Computed values

Task: estimate the HSE06 ΔSCF on r2SCAN+rVV10 geometries result for an N atom (in C12H33HfN4; bonded to H, 2 C and Hf) of reacted Hf(NEtMe)4 (turned into C12H33HfN4 (with H from the slab, on Hf and O)) on HfO₂(-111) (monoclinic, hydroxylated, 2.3 terminal OH + 2.3 bridging OH + 2.3 H₂O per nm²) (surface concentration Γ = 0.76 nm⁻²) (remark: not checked against measurements; other products may be lower).
Answer: N 1s core-electron binding energy (CEBE) relative to that of N with 2 C and one Hf as bonded neighbors in the free TEMAH molecule 1.91 eV